Relaxed structures from a DFT study of O on C's site at the triple Shockley stacking fault (5,3) on (0001) in SiC (P63mc); 4H polytype

They can include metastable forms, forms that only their symmetry keeps from distorting, and reference structures, such as a clean host or a free molecule. Many lattices were held, and may come from another functional. Learned potentials proposed many of the starting structures, and made any amorphous part.

A periodic cell with the fault and a point defect at one site (143 C, 1 O and 144 Si atoms), relaxed in r2SCAN:
288
Lattice="9.2277 -5.3276 0 0 10.6552 0 -1.538 -0.8879 30.1988" pbc="T T T"
C 4.611 -2.662 1.903
C 7.698 -2.697 1.907
C 3.043 0.01 1.907
C 6.152 0.001 1.898
C 1.53 2.631 1.907
C 4.616 2.666 1.902
C 7.714 2.688 1.907
C 0 5.325 1.902
C 3.076 5.328 1.898
C 6.185 5.337 1.907
C 1.514 8.016 1.907
O 0 0.001 2.204
Si 6.144 -3.547 2.536
Si 4.609 -0.888 2.526
Si 7.693 -0.892 2.526
Si 3.083 1.781 2.536
Si 6.154 1.781 2.526
Si 1.535 4.436 2.526
Si 4.619 4.44 2.526
Si 0 7.095 2.536
Si 3.074 7.109 2.526
Si 1.572 -0.907 2.57
Si 0 1.815 2.57
Si 7.656 4.421 2.57
C 6.149 -3.549 4.422
C 1.536 -0.886 4.427
C 4.613 -0.885 4.415
C 7.69 -0.889 4.415
C 0 1.774 4.427
C 3.079 1.778 4.422
C 6.154 1.778 4.415
C 1.539 4.438 4.415
C 4.616 4.442 4.415
C 7.692 4.442 4.427
C 0 7.101 4.422
C 3.074 7.105 4.416
Si 7.682 -4.434 5.062
Si 3.084 -1.779 5.057
Si 6.151 -1.773 5.052
Si 1.547 0.894 5.062
Si 4.617 0.889 5.052
Si 7.689 0.887 5.052
Si 6.145 3.548 5.057
Si 0 3.561 5.057
Si 3.078 3.555 5.052
Si 1.539 6.214 5.052
Si 4.612 6.217 5.052
Si 0 8.87 5.063
C 7.69 -4.438 6.945
C 3.076 -1.775 6.943
C 6.152 -1.774 6.941
C 1.539 0.889 6.945
C 4.615 0.889 6.941
C 7.69 0.888 6.942
C 0.001 3.553 6.943
C 3.077 3.554 6.941
C 6.153 3.553 6.943
C 1.539 6.216 6.941
C 4.614 6.217 6.941
C 0.001 8.88 6.945
Si 6.15 -3.549 7.571
Si 1.539 -0.887 7.573
Si 4.615 -0.886 7.57
Si 7.689 -0.887 7.57
Si 0.001 1.778 7.573
Si 3.079 1.778 7.57
Si 6.153 1.776 7.571
Si 1.54 4.441 7.57
Si 4.613 4.442 7.571
Si 7.69 4.44 7.573
Si 0.001 7.102 7.57
Si 3.076 7.103 7.571
C 6.152 -3.551 9.452
C 1.539 -0.887 9.453
C 4.614 -0.887 9.452
C 7.69 -0.887 9.452
C 0.001 1.777 9.453
C 3.077 1.777 9.452
C 6.153 1.777 9.452
C 1.539 4.441 9.452
C 4.615 4.441 9.452
C 7.69 4.44 9.453
C 0.001 7.104 9.452
C 3.076 7.105 9.452
Si 4.614 -2.663 10.082
Si 7.69 -2.663 10.082
Si 0 0.001 10.083
Si 3.077 0.001 10.082
Si 6.152 0.001 10.082
Si 1.539 2.665 10.082
Si 4.615 2.665 10.082
Si 7.69 2.664 10.082
Si 0.001 5.328 10.082
Si 3.076 5.329 10.082
Si 6.152 5.329 10.082
Si 1.539 7.992 10.082
C 4.614 -2.663 11.964
C 7.69 -2.663 11.964
C 0.001 0.001 11.964
C 3.077 0.001 11.964
C 6.152 0.001 11.964
C 1.538 2.665 11.964
C 4.614 2.664 11.964
C 7.69 2.664 11.964
C 0.001 5.328 11.964
C 3.076 5.328 11.964
C 6.152 5.328 11.964
C 1.538 7.992 11.964
Si 7.69 -4.439 12.594
Si 3.076 -1.775 12.593
Si 6.152 -1.775 12.593
Si 1.539 0.889 12.594
Si 4.614 0.889 12.594
Si 7.69 0.889 12.594
Si 0 3.553 12.593
Si 3.076 3.552 12.593
Si 6.152 3.552 12.593
Si 1.538 6.216 12.593
Si 4.614 6.216 12.594
Si 0.001 8.88 12.594
C 7.69 -4.439 14.476
C 3.076 -1.775 14.475
C 6.152 -1.776 14.475
C 1.538 0.888 14.475
C 4.614 0.888 14.476
C 7.69 0.888 14.475
C 0 3.552 14.475
C 3.076 3.552 14.475
C 6.152 3.552 14.475
C 1.538 6.216 14.475
C 4.614 6.216 14.475
C 0.001 8.88 14.476
Si 6.152 -3.551 15.104
Si 1.538 -0.888 15.105
Si 4.614 -0.888 15.105
Si 7.69 -0.888 15.104
Si 0 1.776 15.105
Si 3.076 1.776 15.104
Si 6.152 1.776 15.105
Si 1.538 4.44 15.105
Si 4.614 4.44 15.105
Si 7.69 4.44 15.105
Si 0 7.104 15.104
Si 3.076 7.104 15.105
C 6.152 -3.552 16.986
C 1.538 -0.888 16.986
C 4.614 -0.888 16.986
C 7.69 -0.888 16.986
C 0 1.776 16.986
C 3.076 1.776 16.986
C 6.152 1.776 16.986
C 1.538 4.44 16.986
C 4.614 4.44 16.986
C 7.69 4.44 16.986
C 0 7.103 16.986
C 3.076 7.103 16.986
Si 4.614 -2.664 17.62
Si 7.69 -2.664 17.62
Si 0 0 17.62
Si 3.076 0 17.62
Si 6.152 0 17.62
Si 1.538 2.664 17.62
Si 4.614 2.664 17.62
Si 7.69 2.664 17.62
Si 0 5.327 17.62
Si 3.076 5.328 17.62
Si 6.152 5.328 17.62
Si 1.538 7.991 17.62
C 4.614 -2.664 19.508
C 7.69 -2.665 19.507
C 0 0 19.508
C 3.077 0 19.508
C 6.152 -0.001 19.508
C 1.539 2.664 19.508
C 4.615 2.664 19.507
C 7.69 2.663 19.508
C 0 5.327 19.508
C 3.076 5.328 19.508
C 6.152 5.327 19.508
C 1.537 7.992 19.507
Si 6.152 -3.552 20.135
Si 1.538 -0.888 20.135
Si 4.614 -0.888 20.136
Si 7.69 -0.89 20.135
Si 0.001 1.776 20.135
Si 3.078 1.776 20.135
Si 6.152 1.775 20.135
Si 1.538 4.439 20.136
Si 4.614 4.44 20.135
Si 7.69 4.439 20.136
Si 0 7.103 20.135
Si 3.075 7.104 20.135
C 6.151 -3.552 22.017
C 1.539 -0.888 22.017
C 4.614 -0.888 22.018
C 7.69 -0.892 22.016
C 0.001 1.776 22.017
C 3.079 1.777 22.016
C 6.152 1.775 22.017
C 1.538 4.439 22.018
C 4.614 4.44 22.017
C 7.69 4.439 22.017
C 0 7.102 22.017
C 3.073 7.105 22.016
Si 7.69 -4.44 22.647
Si 3.076 -1.775 22.648
Si 6.152 -1.777 22.648
Si 1.542 0.89 22.642
Si 4.615 0.888 22.648
Si 7.69 0.883 22.642
Si 0.001 3.551 22.648
Si 3.077 3.552 22.648
Si 6.152 3.551 22.647
Si 1.537 6.215 22.648
Si 4.61 6.217 22.642
Si 0.001 8.879 22.647
C 7.69 -4.439 24.528
C 3.076 -1.775 24.532
C 6.151 -1.777 24.531
C 1.545 0.891 24.521
C 4.616 0.887 24.532
C 7.69 0.88 24.521
C 0.002 3.55 24.532
C 3.077 3.553 24.532
C 6.151 3.551 24.528
C 1.536 6.215 24.531
C 4.608 6.219 24.521
C 0.001 8.878 24.528
Si 4.612 -2.664 25.164
Si 7.69 -2.664 25.169
Si 0.008 0.004 25.154
Si 3.077 0.001 25.164
Si 6.153 -0.002 25.164
Si 1.54 2.663 25.164
Si 4.614 2.663 25.169
Si 7.69 2.654 25.154
Si -0.001 5.326 25.164
Si 3.075 5.329 25.164
Si 6.144 5.332 25.154
Si 1.538 7.991 25.169
C 0.03 0.017 27.027
C 7.69 2.63 27.027
C 6.123 5.345 27.027
C 4.61 -2.661 27.061
C 7.69 -2.671 27.052
C 3.081 0.002 27.061
C 6.151 -0.005 27.062
C 1.543 2.667 27.061
C 4.621 2.668 27.052
C 0.001 5.322 27.061
C 3.072 5.33 27.061
C 1.532 7.995 27.052
Si 7.69 -4.496 27.678
Si 3.066 -1.776 27.675
Si 6.157 -1.785 27.675
Si 1.542 0.89 27.67
Si 4.619 0.897 27.675
Si 7.69 0.883 27.67
Si -0.005 3.543 27.675
Si 3.087 3.552 27.675
Si 6.201 3.58 27.679
Si 1.533 6.224 27.675
Si 4.611 6.218 27.67
Si -0.048 8.907 27.679
Si 7.69 4.44 29.539
C 7.69 -4.368 29.578
C 3.08 -1.776 29.577
C 6.15 -1.772 29.577
C 1.534 0.886 29.577
C 4.612 0.885 29.577
C 7.69 0.893 29.577
C 6.09 3.516 29.579
C 0.002 3.555 29.577
C 3.073 3.552 29.577
C 1.54 6.213 29.577
C 4.618 6.214 29.577
C 0.063 8.844 29.578
Si 3.075 -3.551 30.193
Si 6.157 -3.547 30.195
Si 1.54 -0.894 30.195
Si 4.614 -0.888 30.186
Si -0.005 1.78 30.195
Si 3.077 1.777 30.193
Si 6.146 1.778 30.195
Si -1.538 4.438 30.193
Si 1.538 4.44 30.186
Si 4.613 4.433 30.195
Si 0.007 7.106 30.195

A periodic cell with the fault and a point defect at one site (143 C, 1 O and 144 Si atoms), relaxed in r2SCAN:
288
Lattice="9.2277 -5.3276 0 0 10.6552 0 -1.538 -0.8879 30.1988" pbc="T T T"
Si 4.62 -2.657 0.011
Si 7.688 -2.658 0.001
Si 3.099 0.011 0.003
Si 6.16 0.007 0.024
Si 1.559 2.678 0.003
Si 4.618 2.666 0.007
Si 7.707 2.658 0.014
Si 0.009 5.33 0.011
Si 3.087 5.331 0.023
Si 6.156 5.344 0.014
Si 1.542 7.986 0.001
O 0.262 0.151 1.775
C 4.614 -2.661 1.9
C 7.704 -2.694 1.891
C 3.088 0.005 1.895
C 6.152 -0.004 1.907
C 4.585 2.646 1.877
C 7.715 2.609 1.871
C 1.549 2.671 1.895
C 0.003 5.325 1.9
C 3.073 5.329 1.907
C 6.118 5.376 1.871
C 1.52 8.018 1.891
Si 6.148 -3.554 2.531
Si 1.609 -0.899 2.526
Si 4.629 -0.89 2.531
Si 7.689 -0.883 2.529
Si 0.027 1.842 2.526
Si 3.083 1.78 2.53
Si 1.544 4.453 2.531
Si -0.004 7.1 2.531
Si 3.08 7.1 2.53
Si 6.138 1.826 2.567
Si 4.651 4.402 2.566
Si 7.146 4.125 2.764
C 6.146 -3.56 4.412
C 1.516 -0.877 4.379
C 4.602 -0.899 4.412
C 7.684 -0.901 4.41
C 6.14 1.729 4.445
C -0.001 1.75 4.379
C 3.072 1.773 4.415
C 1.524 4.434 4.412
C 4.568 4.452 4.445
C -0.01 7.101 4.412
C 3.062 7.104 4.41
C 7.709 4.45 4.488
Si 7.685 -4.446 5.05
Si 3.067 -1.782 5.031
Si 6.143 -1.782 5.045
Si 1.537 0.886 5.043
Si -0.009 3.546 5.03
Si 6.126 3.536 4.99
Si 1.529 6.21 5.045
Si -0.007 8.878 5.05
Si 4.608 0.871 5.058
Si 7.677 0.874 5.053
Si 3.059 3.554 5.058
Si 4.596 6.21 5.053
C 7.68 -4.44 6.938
C 3.059 -1.78 6.926
C 6.14 -1.78 6.936
C 1.524 0.879 6.932
C 4.597 0.878 6.945
C 7.684 0.88 6.943
C -0.011 3.538 6.926
C 3.06 3.541 6.946
C 6.13 3.539 6.93
C 1.529 6.207 6.936
C 4.605 6.214 6.943
C -0.005 8.87 6.938
Si 7.668 4.427 7.549
Si 6.142 -3.555 7.565
Si 1.525 -0.896 7.562
Si 4.601 -0.894 7.561
Si 7.68 -0.895 7.56
Si -0.012 1.768 7.562
Si 3.064 1.768 7.567
Si 6.139 1.775 7.559
Si 1.527 4.43 7.561
Si 4.608 4.428 7.559
Si -0.008 7.096 7.565
Si 3.066 7.098 7.56
C 1.53 -0.893 9.449
C 4.603 -0.895 9.449
C 7.682 -0.895 9.448
C -0.008 1.771 9.449
C 1.526 4.434 9.449
C 7.68 4.434 9.444
C 3.066 7.1 9.448
C 6.144 -3.556 9.451
C 3.065 1.769 9.453
C 6.143 1.768 9.45
C 4.603 4.435 9.45
C -0.008 7.098 9.451
Si 4.605 -2.67 10.076
Si 7.681 -2.669 10.076
Si -0.011 -0.006 10.073
Si 3.067 -0.006 10.077
Si 6.143 -0.006 10.074
Si 1.529 2.659 10.077
Si 4.606 2.659 10.075
Si 7.68 2.659 10.073
Si -0.009 5.323 10.076
Si 3.067 5.323 10.074
Si 6.143 5.321 10.073
Si 1.529 7.987 10.076
C 4.607 -2.668 11.964
C 7.683 -2.668 11.964
C -0.007 -0.004 11.963
C 3.069 -0.004 11.965
C 6.145 -0.005 11.963
C 1.53 2.66 11.965
C 4.607 2.66 11.964
C 7.683 2.66 11.963
C -0.007 5.324 11.964
C 3.068 5.324 11.963
C 6.145 5.324 11.963
C 1.531 7.988 11.964
Si 7.683 -4.444 12.589
Si 3.069 -1.78 12.59
Si 6.145 -1.78 12.589
Si 1.531 0.884 12.589
Si 4.607 0.884 12.589
Si 7.683 0.884 12.589
Si -0.007 3.548 12.59
Si 3.069 3.548 12.589
Si 6.145 3.548 12.589
Si 1.531 6.212 12.589
Si 4.607 6.211 12.589
Si -0.007 8.876 12.589
C 7.685 -4.442 14.478
C 3.072 -1.778 14.479
C 6.147 -1.778 14.478
C 1.533 0.886 14.478
C 4.61 0.886 14.478
C 7.685 0.886 14.478
C -0.004 3.55 14.479
C 6.147 3.55 14.478
C 3.071 3.55 14.478
C 1.533 6.214 14.478
C 4.609 6.213 14.478
C -0.005 8.877 14.478
Si 6.148 -3.554 15.103
Si 1.534 -0.89 15.103
Si 4.61 -0.89 15.103
Si 7.686 -0.89 15.103
Si -0.004 1.774 15.103
Si 3.072 1.774 15.103
Si 6.148 1.774 15.103
Si 1.534 4.438 15.103
Si 4.61 4.438 15.103
Si 7.686 4.438 15.103
Si -0.004 7.102 15.103
Si 3.072 7.102 15.103
C 6.15 -3.552 16.992
C 1.536 -0.888 16.992
C 4.612 -0.888 16.991
C 7.688 -0.888 16.992
C -0.002 1.776 16.991
C 3.074 1.776 16.991
C 6.15 1.776 16.991
C 1.536 4.44 16.992
C 4.612 4.439 16.992
C 7.688 4.439 16.991
C -0.002 7.103 16.992
C 3.074 7.103 16.991
Si 4.612 -2.664 17.621
Si 7.688 -2.664 17.621
Si -0.002 0 17.621
Si 3.075 0 17.621
Si 6.15 0 17.621
Si 1.537 2.664 17.621
Si 4.613 2.664 17.622
Si 7.688 2.664 17.621
Si -0.001 5.328 17.621
Si 3.075 5.328 17.621
Si 6.15 5.328 17.621
Si 1.537 7.991 17.621
C 4.615 -2.662 19.515
C 7.691 -2.662 19.515
C 0.001 0.002 19.515
C 3.077 0.002 19.515
C 6.153 0.002 19.515
C 1.539 2.665 19.515
C 4.615 2.665 19.516
C 7.691 2.665 19.515
C 0.001 5.329 19.515
C 3.078 5.329 19.515
C 6.153 5.329 19.515
C 1.539 7.993 19.515
Si 6.153 -3.55 20.139
Si 1.539 -0.886 20.138
Si 4.616 -0.886 20.139
Si 7.692 -0.886 20.139
Si 0.002 1.778 20.139
Si 3.078 1.778 20.139
Si 6.154 1.778 20.139
Si 1.54 4.441 20.139
Si 4.616 4.442 20.139
Si 7.691 4.442 20.139
Si 0.002 7.105 20.139
Si 3.078 7.105 20.139
C 6.156 -3.549 22.027
C 1.542 -0.885 22.027
C 4.618 -0.884 22.028
C 7.694 -0.885 22.027
C 0.004 1.779 22.027
C 3.08 1.779 22.027
C 6.156 1.779 22.028
C 1.543 4.442 22.028
C 4.618 4.443 22.028
C 7.694 4.443 22.027
C 0.004 7.106 22.027
C 3.08 7.106 22.027
Si 7.694 -4.436 22.652
Si 3.08 -1.773 22.652
Si 6.157 -1.773 22.652
Si 1.542 0.891 22.652
Si 4.618 0.892 22.654
Si 7.694 0.891 22.653
Si 0.004 3.555 22.652
Si 3.081 3.555 22.654
Si 6.156 3.555 22.653
Si 1.543 6.219 22.652
Si 4.618 6.219 22.653
Si 0.004 8.882 22.652
C 7.695 -4.436 24.541
C 3.082 -1.772 24.54
C 6.159 -1.772 24.54
C 1.544 0.892 24.54
C 4.621 0.894 24.543
C 7.696 0.892 24.541
C 0.006 3.555 24.54
C 3.084 3.555 24.543
C 6.159 3.556 24.542
C 1.544 6.22 24.54
C 4.62 6.219 24.541
C 0.006 8.883 24.541
Si 4.62 -2.659 25.169
Si 7.696 -2.66 25.17
Si 0.006 0.004 25.167
Si 3.083 0.005 25.17
Si 6.158 0.004 25.171
Si 1.545 2.668 25.17
Si 4.624 2.67 25.177
Si 7.696 2.668 25.172
Si 0.008 5.331 25.169
Si 3.082 5.332 25.171
Si 6.158 5.331 25.172
Si 1.544 7.996 25.17
C 4.622 -2.657 27.06
C 7.698 -2.66 27.067
C 0.006 0.004 27.062
C 3.085 0.006 27.061
C 6.16 0.003 27.063
C 1.547 2.668 27.061
C 4.629 2.672 27.077
C 7.698 2.668 27.069
C 0.01 5.331 27.06
C 3.083 5.333 27.063
C 6.16 5.333 27.069
C 1.546 7.996 27.067
Si 7.699 -4.434 27.682
Si 3.086 -1.769 27.688
Si 6.158 -1.77 27.69
Si 1.547 0.893 27.681
Si 4.623 0.892 27.693
Si 7.699 0.887 27.684
Si 0.011 3.557 27.688
Si 3.084 3.558 27.693
Si 6.168 3.561 27.701
Si 1.546 6.218 27.69
Si 4.618 6.224 27.684
Si 0.009 8.884 27.682
C 7.702 -4.433 29.586
C 3.087 -1.769 29.572
C 6.16 -1.772 29.576
C 1.545 0.892 29.561
C 4.625 0.895 29.573
C 7.7 0.887 29.564
C 0.011 3.558 29.572
C 3.088 3.557 29.573
C 6.183 3.569 29.622
C 1.545 6.22 29.576
C 4.619 6.225 29.564
C 0.012 8.886 29.586
Si -1.5 -0.866 30.164

A periodic cell with the fault and a point defect at one site (143 C, 1 O and 144 Si atoms), relaxed in r2SCAN:
288
Lattice="9.2277 -5.3276 0 0 10.6552 0 -1.538 -0.8879 30.1988" pbc="T T T"
Si 4.629 -2.673 0.005
Si 7.695 -2.675 0.015
Si 6.18 0.001 0.011
Si 1.533 2.633 0.035
Si 4.626 2.657 0.014
Si 7.713 2.682 0.035
Si 0.011 5.32 0.014
Si 3.089 5.302 0.011
Si 6.165 5.329 0.014
O 0.453 -0.292 1.5
C 4.593 -2.652 1.899
C 7.622 -2.609 1.897
C 3.127 -0.004 1.877
C 6.167 0.048 1.903
C 1.444 2.581 1.932
C 4.592 2.667 1.904
C 7.715 2.786 1.932
C -0.014 5.344 1.904
C 3.044 5.289 1.903
C 6.077 5.359 1.896
C 1.57 7.943 1.878
Si 1.667 -0.967 2.45
Si 6.114 -3.529 2.526
Si 4.644 -0.871 2.521
Si 7.678 -0.856 2.531
Si 3.045 1.765 2.527
Si 6.162 1.836 2.534
Si 1.491 4.401 2.534
Si 4.584 4.433 2.531
Si -0.006 7.135 2.527
Si 3.078 7.066 2.522
Si 9.014 -3.609 2.637
Si 7.643 4.656 2.631
C 1.495 -0.863 4.334
C 6.135 -3.541 4.419
C 4.602 -0.876 4.407
C 7.673 -0.871 4.421
C 3.057 1.78 4.412
C 6.137 1.794 4.419
C 1.516 4.445 4.42
C 4.592 4.447 4.42
C -0.013 7.118 4.413
C 3.061 7.108 4.408
C -0.032 1.809 4.493
C 7.65 4.453 4.488
Si 3.054 -1.763 5.018
Si 1.512 0.905 5.038
Si 4.599 0.9 5.042
Si 7.673 0.905 5.049
Si 3.054 3.559 5.048
Si 1.521 6.224 5.043
Si -0.027 8.893 5.038
Si 7.665 -4.424 5.093
Si 6.137 -1.764 5.051
Si -0.019 3.577 5.073
Si 6.123 3.558 5.07
Si 4.598 6.224 5.051
C 3.052 -1.761 6.918
C 6.134 -1.764 6.943
C 1.519 0.894 6.934
C 4.597 0.898 6.936
C 7.673 0.903 6.942
C 3.055 3.56 6.941
C 1.522 6.226 6.937
C 4.596 6.226 6.943
C -0.013 8.894 6.934
C 7.664 -4.424 6.972
C -0.019 3.574 6.96
C 6.125 3.559 6.958
Si 6.13 -3.538 7.578
Si 1.52 -0.877 7.562
Si 4.594 -0.877 7.558
Si 7.671 -0.872 7.573
Si -0.018 1.79 7.57
Si 3.058 1.784 7.562
Si 6.132 1.785 7.571
Si 4.592 4.449 7.572
Si 7.67 4.449 7.57
Si 1.521 4.453 7.571
Si -0.015 7.116 7.562
Si 3.057 7.116 7.558
C 1.525 -0.879 9.45
C 4.597 -0.88 9.447
C 3.061 7.116 9.448
C 6.135 -3.541 9.46
C 7.673 -0.878 9.457
C -0.011 1.786 9.456
C 3.062 1.784 9.45
C 6.137 1.782 9.456
C 7.677 4.446 9.456
C 1.526 4.451 9.456
C 4.598 4.45 9.457
C -0.014 7.113 9.45
Si 4.598 -2.654 10.08
Si 7.677 -2.655 10.081
Si -0.013 0.008 10.079
Si 3.062 0.009 10.077
Si 6.136 0.007 10.081
Si 1.526 2.673 10.08
Si 4.6 2.672 10.079
Si 7.676 2.671 10.08
Si -0.014 5.337 10.079
Si 3.063 5.339 10.081
Si 6.138 5.336 10.081
Si 1.524 8.001 10.077
C 4.603 -2.656 11.967
C 7.681 -2.658 11.968
C -0.009 0.006 11.967
C 3.066 0.006 11.965
C 6.14 0.005 11.967
C 1.529 2.671 11.967
C 4.604 2.67 11.967
C 7.68 2.669 11.967
C -0.01 5.335 11.967
C 3.066 5.336 11.967
C 6.142 5.334 11.968
C 1.528 7.998 11.965
Si 7.681 -4.434 12.592
Si 3.066 -1.769 12.592
Si 6.143 -1.77 12.593
Si 1.53 0.894 12.592
Si 4.604 0.894 12.592
Si 7.68 0.893 12.592
Si -0.008 3.558 12.592
Si 3.067 3.559 12.592
Si 6.143 3.557 12.592
Si 1.529 6.222 12.592
Si 4.605 6.222 12.593
Si -0.009 8.885 12.592
C 7.685 -4.436 14.48
C 3.071 -1.772 14.479
C 6.147 -1.773 14.48
C 1.534 0.892 14.479
C 4.609 0.891 14.479
C 7.685 0.891 14.479
C -0.004 3.555 14.479
C 3.072 3.556 14.48
C 6.147 3.555 14.479
C 1.533 6.219 14.479
C 4.61 6.219 14.48
C -0.004 8.883 14.479
Si 6.148 -3.549 15.105
Si 1.534 -0.885 15.104
Si 4.61 -0.885 15.104
Si 7.686 -0.885 15.105
Si -0.004 1.779 15.104
Si 3.072 1.779 15.104
Si 6.148 1.779 15.104
Si 1.534 4.443 15.104
Si 4.61 4.443 15.105
Si 7.686 4.443 15.104
Si -0.004 7.106 15.105
Si 3.072 7.107 15.104
C 6.152 -3.551 16.991
C 1.538 -0.887 16.991
C 4.614 -0.887 16.991
C 7.69 -0.888 16.991
C 0.001 1.776 16.991
C 3.077 1.777 16.991
C 6.152 1.776 16.991
C 1.539 4.44 16.991
C 4.614 4.44 16.991
C 7.69 4.44 16.991
C 0 7.104 16.991
C 3.077 7.104 16.991
Si 4.615 -2.664 17.621
Si 7.691 -2.664 17.621
Si 0.001 0 17.621
Si 3.077 0 17.621
Si 6.153 0 17.621
Si 1.539 2.664 17.621
Si 4.615 2.664 17.621
Si 7.691 2.664 17.621
Si 0.001 5.328 17.621
Si 3.077 5.328 17.621
Si 6.153 5.328 17.621
Si 1.539 7.992 17.621
C 4.62 -2.666 19.513
C 7.696 -2.666 19.514
C 0.006 -0.002 19.513
C 3.083 -0.003 19.513
C 6.159 -0.002 19.513
C 1.545 2.661 19.513
C 4.62 2.661 19.513
C 7.696 2.661 19.513
C 0.006 5.325 19.513
C 3.082 5.325 19.513
C 6.158 5.325 19.514
C 1.544 7.989 19.513
Si 6.159 -3.554 20.137
Si 1.545 -0.89 20.137
Si 4.622 -0.89 20.137
Si 7.697 -0.891 20.137
Si 0.007 1.773 20.137
Si 3.083 1.773 20.137
Si 6.159 1.773 20.137
Si 1.545 4.436 20.137
Si 4.621 4.437 20.137
Si 7.697 4.437 20.137
Si 0.007 7.1 20.137
Si 3.083 7.101 20.137
C 6.163 -3.557 22.024
C 1.55 -0.893 22.023
C 4.628 -0.893 22.023
C 7.702 -0.894 22.024
C 0.012 1.77 22.024
C 3.088 1.77 22.024
C 6.164 1.77 22.024
C 1.55 4.432 22.023
C 4.625 4.434 22.024
C 7.701 4.434 22.024
C 0.012 7.097 22.023
C 3.087 7.098 22.023
Si 7.702 -4.445 22.649
Si 3.091 -1.78 22.646
Si 1.551 0.882 22.65
Si 7.702 0.881 22.649
Si 6.164 3.546 22.649
Si 1.55 6.207 22.647
Si 4.626 6.21 22.649
Si 0.013 8.873 22.648
Si 6.166 -1.782 22.65
Si 4.627 0.882 22.651
Si 0.012 3.545 22.651
Si 3.089 3.544 22.65
C 7.705 -4.448 24.535
C 3.097 -1.782 24.531
C 6.17 -1.784 24.538
C 1.556 0.88 24.536
C 4.631 0.88 24.539
C 7.706 0.877 24.536
C 0.016 3.542 24.539
C 3.093 3.541 24.537
C 6.168 3.543 24.535
C 1.554 6.201 24.531
C 4.63 6.207 24.534
C 0.019 8.869 24.534
Si 4.633 -2.673 25.165
Si 7.707 -2.674 25.17
Si 0.018 -0.007 25.162
Si 3.093 -0.007 25.17
Si 6.168 -0.009 25.17
Si 1.554 2.655 25.17
Si 4.632 2.655 25.17
Si 7.705 2.653 25.161
Si 0.016 5.317 25.17
Si 3.094 5.316 25.165
Si 6.168 5.319 25.165
Si 1.565 7.976 25.151
C 1.581 7.966 27.031
C 4.639 -2.676 27.056
C 7.709 -2.68 27.067
C 0.022 -0.012 27.052
C 3.096 -0.008 27.066
C 6.17 -0.011 27.064
C 1.556 2.654 27.064
C 4.637 2.654 27.065
C 7.711 2.651 27.052
C 0.017 5.314 27.065
C 3.099 5.312 27.056
C 6.17 5.317 27.057
Si 0.05 8.851 27.629
Si 7.708 -4.457 27.683
Si 3.105 -1.789 27.677
Si 6.172 -1.787 27.688
Si 1.555 0.88 27.688
Si 4.636 0.881 27.696
Si 7.705 0.878 27.688
Si 0.017 3.536 27.696
Si 3.096 3.54 27.688
Si 6.175 3.544 27.682
Si 1.564 6.197 27.677
Si 4.632 6.205 27.683
C 0.082 8.832 29.481
C 7.703 -4.479 29.587
C 3.113 -1.787 29.563
C 6.174 -1.789 29.572
C 1.549 0.88 29.577
C 4.639 0.891 29.586
C 7.702 0.882 29.577
C 0.01 3.528 29.587
C 3.098 3.539 29.572
C 6.189 3.558 29.584
C 1.566 6.188 29.563
C 4.629 6.207 29.568
Si -1.432 9.702 30.071
Si 1.581 -0.901 30.177
Si 0.033 7.072 30.178
